conversion of NH2OH and Ge(OH)2(GeH3)2 to Ge(OH)2(GeH3)(ONH2) and GeH4 in an aqueous medium, undissociated molecules at 1 mol/L in pure water, no explicit solvent | ωB97M-V/C-PCM//B3LYP-D4 (remark: checked against only a few measurements) | Gibbs energy of reaction at 25 °C: -19.6 kJ/mol
conversion of SiF(NHSiH3)3 and NH3 to SiH3(NH2) and SiF(NH2)(NHSiH3)2 in an aqueous medium, undissociated molecules at 1 mol/L in pure water, no explicit solvent | ωB97M-V/C-PCM//B3LYP-D4 (remark: checked against only a few measurements) | Gibbs energy of reaction at 25 °C: 8.8 kJ/mol
conversion of Y(OH)2(OHf(OH)3)(H2O) into HfF(OH)3 and Y(OH)3(H2O) by reaction with HF in water, undissociated molecules at 1 mol/L in pure water, no explicit solvent | ωB97M-V/SMD//B3LYP-D4 (remark: checked against only a few measurements; the continuum hydrates HF too weakly) | Gibbs energy of reaction at 25 °C: -44.1 kJ/mol | electronic energy of reaction: -17.7 kJ/mol
conversion of NH2OH and Si(OH)3(OSiF3) to SiF3(ONH2) and Si(OH)4 in an aqueous medium, undissociated molecules at 1 mol/L in pure water, no explicit solvent | r2SCAN-D4/SMD//B3LYP-D4 (remark: checked against only a few measurements) | Gibbs energy of reaction at 25 °C: 16.4 kJ/mol